DFT results

[PBE0-D3(BJ)//ωB97X-D3(BJ)] gas-phase bond fission of AsH2 yielding AsH + H (remark: not checked against measurements): BDE(0 K) = 2.88 eV
[CCSD(T)//ωB97X-D3(BJ)] reaction Mo(C2H4)(CO)(g) → Mo(C2H4)(g) + CO(g) (remark: not checked against measurements; a ground state's spin is unsure): BDE(0 K) = 1.12 eV
[r2SCAN-D4//ωB97X-D3(BJ)] gas-phase dissociation c-C4F8 → c-C4F7 + F, parent molecule: octafluorocyclobutane (remark: not checked against measurements): BDE(0 K) = 4.70 eV
[CCSD(T)//ωB97X-D3(BJ)] gas-phase dissociation Cu(NMe2) → Cu + NMe2 (remark: not checked against measurements): BDE(0 K) = 2.10 eV
[B2GP-PLYP-D3(BJ)//ωB97X-D3(BJ)] gas-phase bond fission of MoFCl yielding MoF + Cl (remark: not checked against measurements): BDE(0 K) = 4.10 eV
[B2GP-PLYP-D3(BJ)//ωB97X-D3(BJ)] gas-phase dissociation RhCp(OH2) → Rh(OH2) + Cp (remark: not checked against measurements; a ground state's spin is unsure): BDE(0 K) = 3.49 eV
[B2GP-PLYP-D3(BJ)//ωB97X-D3(BJ)] gas-phase dissociation MoMe3 → MoMe2 + CH3 (remark: not checked against measurements): BDE(0 K) = 2.48 eV
[PBE0-D3(BJ)//ωB97X-D3(BJ)] gas-phase fragmentation of Se(OH) into atomic selenium and OH (remark: not checked against measurements): BDE(0 K) = 2.82 eV
[B2GP-PLYP-D3(BJ)//ωB97X-D3(BJ)] the gas-phase dissociation ZnEtCl → ZnCl + C2H5 (remark: not checked against measurements): BDE(0 K) = 2.89 eV
[ωB97M-V//ωB97X-D3(BJ)] gas-phase dissociation Mo(iPrCp)H → MoH + iPrCp (remark: not checked against measurements; a ground state's spin is unsure): BDE(0 K) = 3.12 eV
[B2GP-PLYP-D3(BJ)//ωB97X-D3(BJ)] the gas-phase dissociation FeCp(SiH3)(CO) → FeCp(CO) + SiH3 (remark: not checked against measurements; spin-contaminated): BDE(0 K) = 2.61 eV
[PBE0-D3(BJ)//ωB97X-D3(BJ)] gas-phase dissociation PhNHMe → Ph + NHMe, parent molecule: N-methylaniline (remark: not checked against measurements): BDE(0 K) = 4.21 eV
[r2SCAN-D4//ωB97X-D3(BJ)] the gas-phase dissociation SnMe2(NMe2) → SnMe(NMe2) + CH3 (remark: not checked against measurements): BDE(0 K) = 1.17 eV
[B2GP-PLYP-D3(BJ)//ωB97X-D3(BJ)] gas-phase dissociation GaMe2(NEt2) → GaMe2 + NEt2 (remark: not checked against measurements): BDE(0 K) = 3.47 eV
[r2SCAN-D4//ωB97X-D3(BJ)] gas-phase dissociation Sn(dmamp) → Sn + dmamp, dmamp: 1-dimethylamino-2-methyl-2-propoxo (remark: not checked against measurements; an atom's spin-orbit lowering may be too small): BDE(0 K) = 3.51 eV
[CCSD(T)//ωB97X-D3(BJ)] gas-phase bond fission of TiH2F yielding TiH2 + F (remark: not checked against measurements): BDE(0 K) = 6.49 eV